Task: estimate the PET-OMat-S (machine-learned potential) result for Ga$_{2}$BP$_{3}$ (P3m1) (ε_[0001] = -2.4%, uniaxial).
Answer: volume per atom 17.4 Å^3/atom